formula & system & functional & remark & result \\
\hline
gaseous RhFCl2 & name: dichlorofluororhodium & binary-encounter-Bethe (BEB) theory on Hartree-Fock orbitals with an ωB97M-V threshold & not checked against measurements; Hartree-Fock's electronic state may differ from DFT's & electron-impact total ionization cross section (TICS) at 100 eV 10.7 Å²; electron-impact total ionization cross section (TICS) at 200 eV 8.92 Å²; electron-impact total ionization cross section (TICS) at 500 eV 5.47 Å²; electron-impact total ionization cross section (TICS) at 1000 eV 3.38 Å² \\
Si(OH)$_{2}$-Si + OH⁻ reaction in water (Si–Si cleavage, (100)-like edge of the H-capped Si10 cage) & 3 added explicit waters, c(etchant) = 1 mol/L, along the associative path & r²SCAN-D4/SMD//B3LYP-D4 & this method missed its lab check & G$_{rel}$ of the reactant complex (RC) at 25 °C, with the infinitely separated reactants set to zero -29.4 kJ/mol; ΔG‡(TS1) vs. separated reactants (Si–O formation, 25 °C) 33.2 kJ/mol; Gibbs free energy of the first intermediate (adduct) relative to the separated reactants at 25 °C 0.5 kJ/mol; second-intermediate free energy referenced to the free reactants (bond broken, entering group bonded to the centre, 25 °C) -42.7 kJ/mol; Gibbs free energy change at 25 °C from the isolated reactants to the third transition state (transfer of hydrogen) -38.6 kJ/mol; ΔG$_{PC}$ relative to isolated reactants (T = 25 °C) -105.9 kJ/mol \\
cluster of 3 Ir atoms on the bare GaN(10$\bar{1}$0) surface & most favorable adsorption geometry found, cluster unreacted with the surface & GGA-PBEsol & the same calculation in r2SCAN+rVV10 missed its lab check & binding energy per atom relative to isolated adatoms (positive = bound) 1.61 eV; detachment energy of one atom to an isolated adatom 2.45 eV; energy per atom relative to the bulk metal 2.57 eV; E$_{bind}$ per atom, free-atom reference (positive = stable) 5.81 eV \\
shorted parallel-plate capacitor made of (0001)-oriented WZ Al$_{0.67}$Sc$_{0.33}$N and (111)-oriented, carbon-terminated TaC electrodes & 8-cation-plane alloy slab with ordered zigzag chains of the minor cation, TaC in the NaCl structure epitaxially strained to the slab, atomically abrupt contacts, no domain walls & RPBE on r²SCAN+rVV10 geometries & the same calculation in HSE06 missed its lab check & electron injection barrier at the electrode from which the polarization points away 1.58 eV; electron Schottky barrier height with polarization pointing toward the interface 1.96 eV; p-type SBH (polarization away from the interface) 1.45 eV; Schottky barrier for holes Φ$_{Bp}$ (P toward the contact) 1.07 eV \\
gas-phase reaction SiMe3(Me-amd) → SiMe3 + Me-amd & Me-amd: N,N'-dimethylacetamidinato & PBE0-D3(BJ) & not checked against measurements & bond strength as the dissociation enthalpy at T = 298 K 377.1 kJ/mol; reaction entropy at a temperature of 298 K and a pressure of 1 bar 192 J/(mol K) \\
gas-phase dissociation BMe2(NMe3) → BMe2 + NMe3 & - & PBE0-D3(BJ)//ωB97X-D3(BJ) & not checked against measurements & bond dissociation energy at 0 K 1.04 eV \\
[Ti(OH)$_{4}$(H$_{2}$O)$_{2}$](aq) + C$_{3}$H$_{7}$NO$_{2}$ ⇌ [Ti(C$_{3}$H$_{6}$NO$_{2}$)(OH)$_{3}$(H$_{2}$O)](aq) + 2 H$_{2}$O & ligand, in any protonation state: β-alaninate & ωB97M-V/SMD//B3LYP-D4 with no outer waters & not checked against measurements, and ωB97M-V/SMD's mean absolute error on binding constants is 8.1 log units & common logarithm of the reaction equilibrium constant at 25 °C 5.3; standard Gibbs free energy of reaction at 25 °C -30.1 kJ/mol \\
Ga-Nb co-doped Pbcn HfO$_{2}$ (12.5 cat.% Ga, 12.5 cat.% Nb) & relaxed lattice parameters and positions (zero stress), one Hf$_{24}$Ga$_{4}$Nb$_{4}$O$_{64}$ SQS, no configurational averaging & r²SCAN & not checked against measurements & smallest of the three pseudocubic lattice parameters 4.852 Å; intermediate edge length of the pseudocubic cell 5.150 Å; largest pseudocubic lattice parameter 5.701 Å \\
amorphous SiO$_{2}$ (densified) & one Kr atom, at the TS, bottleneck of one cell, ring = 7 Si + 7 O, d(bottleneck center–nearest atom) = 1.91 Å in the unperturbed host, guest–host d$_{min}$ = 2.63 Å for Kr···O & r²SCAN+rVV10 & the glass is a bond-switching model & ω$_{harm}$ of the guest (highest mode, fixed host) 220 1/cm; 2nd largest harmonic wavenumber of the guest species with the host immobilized 170 1/cm \\
gaseous Br2 & name: bromine & ωB97M-V//ωB97X-D3(BJ) & not checked against measurements; spin-contaminated & vertical detachment energy of the anion 3.79 eV \\
adlayer of acac on Ni-terminated δ-Ni2Si(100) (axes b < a < c) & 1.57 nm² cell, acac: acetylacetonate & rev-vdW-DF2 & lies above a mixture of thinner and denser layers in rev-vdW-DF2 & φ (coverage 2.5 nm⁻²) 3.84 eV; mean Bader charge per adsorbate at 2.5 per nm² -0.99 e \\
TiN(100) (clean surface) & reaction Ru(EtCp)2 → C14H17Ru* + H* (by C-H scission, on the surface's metal atoms; Ru(EtCp)2 = bis(ethylcyclopentadienyl)ruthenium) at a full inhibitor layer of 1,3-dimethylimidazol-2-ylidene (bound by IMe → C5H7N2* + ½ H2; 3.4 per nm²), 10 Pa gas pressure, 1.78 nm² cell & transition-state theory on rev-vdW-DF2//r²SCAN+rVV10 & not checked against measurements; other bonds change too; with estimated vibrations & base-10 logarithm of the reverse rate coefficient in s⁻¹ at 250 °C 5.1 \\